DFT results

- the reaction SiF3I* → SiF2I* + F* on Si-terminated CoSi2(111): RPBE//rev-vdW-DF2 (remark: a lower path, on which other bonds change too, may exist; the reactant is unbound in this method, so this means little) activation barrier from the adsorbed reactant 1.34 eV
- atomic O adsorbate on a bare monoclinic HfO2(-111) slab, coverage 0.76 per nm²: r²SCAN+rVV10 shortest bond from adsorbate O to surface Hf 2.18 Å, shortest bond from adsorbate O to surface O 1.49 Å
- the gas-phase dissociation PMe2(NHtBu) → PMe2 + NHtBu: B2GP-PLYP-D3(BJ)//ωB97X-D3(BJ) (remark: not checked against measurements) bond dissociation energy at 0 K 3.19 eV
- gas-phase reaction Hf(CH3O)3Cp + cyclo[NHSiH2NHSiH2] → Hf(cyclo[NSiH2NHSiH2])(CH3O)3 + CpH, second reactant: a molecular model of a silazane ring of two Si; surface modeled: silicon nitride: PBE0-D3(BJ)//ωB97X-D3(BJ) (remark: not checked against measurements; a structure keeps a stray imaginary mode) activation enthalpy at 298 K (from separated reactants, singlet path) 84.1 kJ/mol
- reaction MoO2Cl2(g) + 2/9 (CH3)3CNH2(g) → Mo(s) + 8/9 CO2(g) + 1/9 N2(g) + 2 HCl(g) + 2/9 H2O(g): ωB97M(2) with measured sublimation enthalpies (remark: the same calculation in ωB97M-V missed its lab check) reaction enthalpy at 298 K 0.92 eV
- water attack facilitated by H3PO4(aq) on the SiN_x model cluster Si(NH2)3-NHSi(NH2)3 with rupture of the Si–N bond, 3 further explicit waters, etchant at 1 mol/L, associative path: PBE0-D3(BJ)/SMD//B3LYP-D4 (remark: this method missed its lab check; in ωB97M-V/SMD it lies below a neighboring minimum, so is no barrier from that side) Gibbs energy of the second transition state relative to the separated reactants (H transfer, 25 °C) -42.6 kJ/mol
- Sb-doped InGaZnO4 (R3m, 11.1% of Zn sites substituted, 1.4×10²¹ cm⁻³), crystal with Ga and Zn in separate layers, periodic array of neutral dopants, at the undoped r2SCAN lattice, no spin-orbit coupling: HSE06 on r²SCAN geometries (remark: not checked against measurements) Fermi level above the conduction band edge (undoped host with as many electrons in rigid bands) 1.329 eV, density of states at the Fermi level (undoped host with as many electrons in rigid bands) 2e+21 per eV per cm³
- N/Ti-terminated TiN(100) with adsorbed TiI3: rev-vdW-DF2 (remark: this method missed its lab check on binding energies) harmonic free energy of adsorption at 10 Pa (200 °C) -2.10 eV, harmonic free energy of adsorption at 10 Pa (300 °C) -1.81 eV, harmonic free energy of adsorption at 10 Pa (400 °C) -1.52 eV
- AlN(0001) with 3/4 ML NH2 and 1/4 ML NH3 on the top-layer Al atoms, ethanol adsorbed, 1.00 nm² cell, gas at 10 Pa: transition-state theory on r²SCAN+rVV10 (remark: not checked against measurements; the polar slab has an unscreened field) log10 of the equilibrium fractional coverage by the intact molecule, ignoring reactions (250 °C) -8.1
- an O vacancy with added F near the interface of amorphous Al2O3 on amorphous InGaZn4O7, 1.0 Å into the amorphous InGaZn4O7 from interface 1: HISS (remark: one site in one model; a lower structure may be missing; not checked against measurements) binding energy (positive if bound) relative to a free F atom (Fermi level at the VBM of amorphous InGaZn4O7) 2.68 eV, binding energy (positive if bound) relative to a free F atom (Fermi level at mid-gap of amorphous InGaZn4O7) 4.38 eV
- dissociative electron attachment to gas-phase NCl2 yielding NCl⁻ + Cl: r²SCAN-D4//ωB97X-D3(BJ) (remark: not checked against measurements) thermochemical threshold energy at 0 K 1.44 eV
- the gas-phase reaction [VI4]2 → 2 VI4: ωB97M(2)//PBE0-D3(BJ) (remark: not checked against measurements; a ground state's spin is unsure; the dimer is a loose pair) dissociation enthalpy at 298 K 24.7 kJ/mol
- W (Pm-3n), interstitial fluorine, most stable site, F next to 5 W, F taken from F2 gas: RPBE on rescaled r²SCAN geometries (remark: not checked against measurements) solution energy (without zero-point energy) 2.52 eV, solution energy (with zero-point energy from r2SCAN) 2.57 eV
- Ba2Mg3Si4 (C2/m), r2SCAN structure, axes b < a < c: LAK + Boltzmann transport with a constant mean free path (remark: not checked against measurements) transverse orbital magnetoresistance Δρ/ρ (averaged over three axes, with field times mean free path at 100 T nm) 7.8 %, transverse orbital magnetoresistance Δρ/ρ (averaged over three axes, with field times mean free path at 1000 T nm) 220 %, longitudinal orbital magnetoresistance Δρ/ρ (averaged over three axes, with field times mean free path at 100 T nm) 3.4 %, longitudinal orbital magnetoresistance Δρ/ρ (averaged over three axes, with field times mean free path at 1000 T nm) 45 %
- low-cristobalite SiO2 (101) facet terminated by single silanols at 4.9/nm², Al atom (in C2H6AlO3; bonded to 2 C, and to 2 O of the surface) of the adsorbed product of the step O-AlMe2* + O3 → O-AlMe(CH2-OOOH)* (earlier: AlMe3 monomer binds at O-H and loses Me as CH4), coverage 0.61 per nm²: r²SCAN+rVV10 (remark: the product may have lower forms) shortest bond length Al-C 1.96 Å, longest bond length Al-C 2.00 Å, shortest bond length Al-O (to the surface) 1.76 Å, longest bond length Al-O (to the surface) 1.94 Å, height above the adsorbate-free surface's top heavy atom 0.9 Å
- polar Pca2₁ Hf0.5Zr0.5O2 containing Sc on 12.5% of cation sites together with compensating O-site vacancies on 3.12% of O sites, (001) film at 0% biaxial strain, one quasi-random Hf14Zr14Sc4O62 cell, single domain, axis 1 the long one and 3 along the polarization as counted from fluorite: PBEsol (remark: not checked against measurements; functionals disagree widely) piezoelectric constant d33,f of a clamped film (along its normal) -1.47 pm/V
- m-ZrO2 (space group P21/c) with uncompensated oxygen vacancies at 1.56% of oxygen sites, clamped to the polar phase's (001) plane at 0% biaxial strain, in its own lowest orientation, Zr32O63 cell: r²SCAN (remark: not checked against measurements) shortest edge of the pseudocubic cell 5.073 Å, middle edge of the pseudocubic cell 5.284 Å, longest edge of the pseudocubic cell 5.298 Å
- dissociation of Al(N(CH3)2)Br* into AlBr* and N(CH3)2* on Al-terminated γ-TiAl(110): rev-vdW-DF2 (remark: this method missed its lab check) activation barrier from the adsorbed reactant 0.92 eV
- 4H-SiC, defect pair of a substitutional magnesium impurity at the silicon site and a carbon-site vacancy, on the hexagonal site of C and the quasi-cubic site of Si, net spin 0 μB at charge 0 and 1 μB at charge -1: r²SCAN (remark: such energies were too low in their lab check) vertical emission energy if radiative (electron capture at charge 0) 0.37 eV, vertical photoionization energy (electron release from charge -1) 1.21 eV, vertical emission energy if radiative (hole capture at charge -1) 1.39 eV, vertical photoionization energy (hole release from charge 0) 2.24 eV
- gas-phase dissociative electron attachment e⁻ + TiF(NMe2) → Ti(NMe2) + F⁻: B2GP-PLYP-D3(BJ)//ωB97X-D3(BJ) (remark: not checked against measurements; a ground state's spin is unsure) thermochemical threshold energy at 0 K 3.21 eV
- bixbyite In2O3 (Ia-3), interstitial As, charge +3, no free-carrier scattering: HSE06 (partly with r²SCAN force constants) + T-matrix and Boltzmann transport (remark: the same calculation in r2SCAN missed its lab check on dopants that give free carriers; the defect's scattering is probably a little low; rough, as an atom is too loosely held to be harmonic) lattice thermal conductivity at 300 K (1e17 defects/cm³) 12.7 W/(m K), lattice thermal conductivity at 300 K (1e18 defects/cm³) 12.2 W/(m K), lattice thermal conductivity at 300 K (1e19 defects/cm³) 10.0 W/(m K), lattice thermal conductivity at 300 K (1e20 defects/cm³) 5.21 W/(m K)
- COH(a) → OH(a) + C(a) on the rhodium (111) surface: non-spin-polarized r²SCAN+rVV10//rev-vdW-DF2 (remark: the same calculation in rev-vdW-DF2 missed its lab check; these minima needn't be the lowest) forward barrier from the local minimum just before the transition state 1.697 eV, reverse barrier from the local minimum just after the transition state 1.105 eV
- Ni/Si-terminated NiSi(111) with adsorbed PH3: r²SCAN+rVV10//rev-vdW-DF2 (remark: the same calculation in rev-vdW-DF2 missed its lab check on binding energies) harmonic free energy of adsorption at 10 Pa (200 °C) 0.24 eV, harmonic free energy of adsorption at 10 Pa (300 °C) 0.47 eV, harmonic free energy of adsorption at 10 Pa (400 °C) 0.69 eV
- (-101) TB in β-Ga2O3: r²SCAN shortest Ga-Ga distance 3.04 Å, shortest Ga-O distance 1.79 Å, shortest O-O distance 2.34 Å